Computed values

With DFT-r2SCAN, we obtain for CoGaSe3 in Pnma an energy of formation of -0.48 eV/atom. Calculations on cubic TiFeIrSn in F-43m, no. 216 with DFT-r2SCAN yield an energy of formation of -0.44 eV/atom. With r2SCAN+rVV10, we obtain for rhombohedral (O2)PtF6 in R-3, no. 148 an energy of formation of -1.03 eV/atom. Calculations on Rb2PoCl6 in Fm-3m with r2SCAN+rVV10 yield an energy of formation of -1.64 eV/atom. With DFT-r2SCAN, we obtain for tetragonal Sr5Pd2In in I4/mcm, no. 140 an energy of formation of -0.53 eV/atom. With r2SCAN+U, we obtain for orthorhombic FePtO4 in Cmmm, no. 65 an energy of formation of -1.05 eV/atom. Calculations on hexagonal CuAs in P63/mmc, no. 194 with DFT-r2SCAN yield an energy of formation of 0.06 eV/atom. Calculations on rhombohedral Ba3MnAmS6 in R-3c, no. 167 with r2SCAN+rVV10 yield an energy of formation of -2.05 eV/atom. Calculations on monoclinic Na2CePrS4 in P2/m, no. 10 with DFT-r2SCAN yield an energy of formation of -2.08 eV/atom. Calculations on orthorhombic Zn2Ga in Cmcm, no. 63 with DFT-r2SCAN yield an energy of formation of 0.10 eV/atom. With r2SCAN+rVV10, we obtain for tetragonal Cs2PbBr2Cl4 in I4/mmm, no. 139 an energy of formation of -1.56 eV/atom. With DFT-r2SCAN, we obtain for Y2Rh3Au in R-3m an energy of formation of -0.73 eV/atom. With DFT-r2SCAN, we obtain for cubic Nb3Cu3C in Fd-3m, no. 227 an energy of formation of -0.22 eV/atom. With DFT-r2SCAN, we obtain for orthorhombic Gd2SnS5 in Pbam, no. 55 an energy of formation of -1.66 eV/atom. Calculations on cubic ScFeNiAl in F-43m, no. 216 with DFT-r2SCAN yield an energy of formation of -0.34 eV/atom. With DFT-r2SCAN, we obtain for NaYbMnS3 in P21/m an energy of formation of -1.57 eV/atom. With DFT-r2SCAN, we obtain for tetragonal Y5Ga2Bi in I4/mcm, no. 140 an energy of formation of -0.71 eV/atom. Calculations on Ca3Pt2Ga9 in Immm with DFT-r2SCAN yield an energy of formation of -0.64 eV/atom. Calculations on CoNi3Si2 in Ibam with DFT-r2SCAN yield an energy of formation of -0.37 eV/atom. Calculations on monoclinic Tl4SnS4 in P21/c, no. 14 with r2SCAN+rVV10 yield an energy of formation of -0.50 eV/atom. Calculations on tetragonal SmPd2Ga2 in I4/mmm, no. 139 with DFT-r2SCAN yield an energy of formation of -0.83 eV/atom. With DFT-r2SCAN, we obtain for K3Ag2ZnF9 in C2/m an energy of formation of -2.29 eV/atom. With r2SCAN+U, we obtain for rhombohedral MgFeO3 in R-3, no. 148 an energy of formation of -1.98 eV/atom. With DFT-r2SCAN, we obtain for Sr3Pd3Cu2 in Cmcm an energy of formation of -0.39 eV/atom. Calculations on tetragonal Hf3AuIn2 in P4/mmm, no. 123 with DFT-r2SCAN yield an energy of formation of -0.33 eV/atom. With r2SCAN+rVV10, we obtain for C24H26N4 in P-1 an energy of formation of 0.04 eV/atom. Calculations on tetragonal Y2Pd2Pb in P4/mbm, no. 127 with DFT-r2SCAN yield an energy of formation of -0.90 eV/atom. Calculations on monoclinic CsLiGaI3 in P21/m, no. 11 with r2SCAN+rVV10 yield an energy of formation of -1.12 eV/atom. Calculations on K4AgCu3F12 in I4/mmm with r2SCAN+U yield an energy of formation of -2.31 eV/atom. With DFT-r2SCAN, we obtain for tetragonal Mo2AlSi3 in P4mm, no. 99 an energy of formation of -0.41 eV/atom. Calculations on Mg3Rh2AgIn3 in P-62m with DFT-r2SCAN yield an energy of formation of -0.32 eV/atom. With r2SCAN+U, we obtain for triclinic Ni5(SeO3)4Cl2 in P-1, no. 2 an energy of formation of -1.08 eV/atom.